First-principles data

Cs3Cr2Br9 (P6_3/mmc) was studied in r2SCAN+U+rVV10, where its one-dimensional r.m.s. amplitude of vibration of cesium atoms at 0 K equals 0.050 Å, its one-dimensional r.m.s. amplitude of vibration of chromium atoms at 0 K equals 0.046 Å and its one-dimensional r.m.s. amplitude of vibration of bromine atoms at 0 K equals 0.051 Å.
Hole transport in 4H-germanium (P6_3/mmc) was studied in r2SCAN+SOC (remark: The undoped crystal's own electrons and holes change the coefficient by 10 μV/K or more up to 10¹⁸ per cm³ at 300 K, up to 10¹⁹ at 600 K and up to 10²⁰ at 900 K, and the second set's often at heavier doping and lower temperature too. Those values, of which some even have their sign reversed, hang on the gap, and on giving electrons and holes the same relaxation time. r2SCAN usually makes a gap too narrow. HSE06 gives these bands a gap of 0.53 eV), where its maximum PF/τ at room temperature equals 3.5 ×10¹⁰ W/(m K² s), its maximum PF/τ at 600 K equals 12 ×10¹⁰ W/(m K² s) and its maximum PF/τ at 900 K equals 24 ×10¹⁰ W/(m K² s).